DFT results

Compound & Symmetry & System & Theory & Remark & Result & observed \\
\hline
ZrAuZn2 & P4/mmm & - & DFT-HSE06 & - & lowest optical phonon at the zone centre (negative if imaginary) 83.94 cm⁻¹ & - \\
wurtzite BeO & P6$_3$mc & - & DFT-r2SCAN & - & lowest optical phonon at the zone centre (negative if imaginary) 338.3 cm⁻¹; mean lattice thermal conductivity at 300 K 355.4 W/(m K); lattice thermal conductivity across the c axis at 300 K 358.4 W/(m K); lattice thermal conductivity along the c axis at 300 K 349.3 W/(m K); mean lattice thermal conductivity at 300 K with a single isotope of each element 363.6 W/(m K) & thermal conductivity = 272 W/(m K) (300 K, 99.5% BeO), thermal conductivity = 370 W/(m K) (bromellite, in the basal plane), thermal conductivity = 2.2 W/(cm K), or 220 W/(m K) (ceramic, 99.5% BeO) \\
rhombohedral SnTl$_2$Se$_2$O$_8$ & R-3m & - & DFT-PBEsol & - & lowest optical phonon at the zone centre (negative if imaginary) -37.81 cm⁻¹; mean electronic relative permittivity 4.467; long-wavelength refractive index (mean over directions) 2.114; birefringence (extraordinary less ordinary index) -0.008 & - \\
orthorhombic Sc$_3$Sb$_2$S & Immm & - & DFT-PBEsol & - & lowest optical phonon at the zone centre (negative if imaginary) 59.87 cm⁻¹ & - \\
tetragonal Pt$_4$Ni$_6$LiAu & I4/mmm & - & MACE-MPA-0 (machine-learned potential) & - & lowest optical phonon at the zone centre (negative if imaginary) 62.51 cm⁻¹ & - \\
rhombohedral C$_3$H$_{12}$GaN & R3m & - & HSE06+D3 & doubtful: two programs disagree under rVV10 & lowest optical phonon at the zone centre (negative if imaginary) -38.02 cm⁻¹ & - \\
monoclinic La$_2$Y$_2$PSbBi$_2$ & P2/m & under biaxial strain of +2.4% in the (100) plane & PET-MAD-S 1.6 (machine-learned potential) & - & lowest optical phonon at the zone centre (negative if imaginary) 47.45 cm⁻¹ & - \\
rhombohedral ordered Si$_{0.3}$Ge$_{0.7}$ & R3m & under biaxial strain of +2% in the (0001) plane & Tersoff (force field) & - & lowest optical phonon at the zone centre (negative if imaginary) 62.30 cm⁻¹ & - \\
Ba2PdCu & Amm2 & - & DFT-r2SCAN & - & lowest optical phonon at the zone centre (negative if imaginary) 66.24 cm⁻¹ & - \\
monoclinic KSeO$_2$F & P2$_1$/m & uniaxial strain ∥ [100]: -0.8% & DFT-r2SCAN & - & lowest optical phonon at the zone centre (negative if imaginary) 47.47 cm⁻¹ & - \\
tetragonal ordered TiCd$_{0.75}$Hg$_{0.25}$ & I4/mmm & - & MACE-MPA-0 (machine-learned potential) & - & lowest optical phonon at the zone centre (negative if imaginary) 70.19 cm⁻¹ & - \\
K2BaTa2O7 & I4/mmm & at 4 GPa & DFT-r2SCAN & - & lowest optical phonon at the zone centre (negative if imaginary) 72.50 cm⁻¹ & - \\